zircon-type ZrSiO4, Si-site Al, charge 0, spin 1/2, about Cs symmetry, nucleus: Si with 4 O at 1.62 to 1.63 Å, 3.55 Å from the atom with the most spin, mean of 2 alike / PBEsol on HSE06 geometries (remark: a lower, rearranged state exists) / spin density integrated over the atom's Voronoi cell: 0.000 electrons
4H-SiC, Si-site Mg paired with a C interstitial, 4H polytype, charge -1, spin 1/2, on the quasi-cubic site of Si, about Cs symmetry, nucleus: Si with 4 C at 1.78 to 1.87 Å, 1.78 Å from the atom with the most spin, mean of 2 alike / DD-PBE0 on HSE06 geometries / spin density integrated over the atom's Voronoi cell: 0.052 electrons
monoclinic HfO2 (P21/c), La on Hf's site next to Zr on Hf's site, charge +2, spin 3/2, about C1 symmetry, nucleus: La with 7 O at 2.34 to 2.42 Å, part of the defect, 4.31 Å from the atom with the most spin / DD-PBE0 on HSE06 geometries / spin density integrated over the atom's Voronoi cell: 0.040 electrons
ZB InP, P-on-In antisite defect paired with a P-on-In antisite defect, charge +1, spin 1/2, about C1 symmetry, nucleus: In with 4 P at 2.54 to 2.61 Å, 6.35 Å from the atom with the most spin / PBEsol on HSE06 geometries (remark: this charge is never the stable one) / spin density integrated over the atom's Voronoi cell: 0.016 electrons
diamond cubic Si (Fd-3m, No. 227), substitutional Se impurity paired with a substitutional Zn impurity, charge +1, spin 1/2, about Cs symmetry, nucleus: Si with 4 Si at 2.35 to 2.36 Å, 3.8 Å from the atom with the most spin, mean of 2 alike, the lower in isotropic coupling's size of 2 such / PBEsol on HSE06 geometries (remark: probably depends on the cell's size) / spin density integrated over the atom's Voronoi cell: 0.012 electrons
zinc-blende SiGe (F-43m), Fe on Si's site, an ordered alloy, charge -1, spin 5/2, about Td symmetry, nucleus: Ge with 4 Si at 2.39 to 2.40 Å, 6.06 Å from the atom with the most spin, mean of 12 alike / DD-PBE0 on HSE06 geometries (remark: the ground state is unsure) / spin density integrated over the atom's Voronoi cell: 0.019 electrons
HfSiO4 (I4_1/amd, No. 141), Hf-site Sn, charge -1, spin 1/2, about D2d symmetry, nucleus: Sn with 8 O at 2.20 to 2.40 Å, part of the defect and with the most spin / r2SCAN on HSE06 geometries (remark: this charge is never the stable one) / spin density integrated over the atom's Voronoi cell: 0.441 electrons
A-La2O3, O-site F paired with La-site Ge, charge -1, spin 1/2, on the O site with 4 La at a mean 2.39 Å, about C1 symmetry, nucleus: La with 7 O at 2.34 to 3.10 Å, 3.72 Å from the atom with the most spin / r2SCAN on HSE06 geometries (remark: this charge is never the stable one) / spin density integrated over the atom's Voronoi cell: 0.033 electrons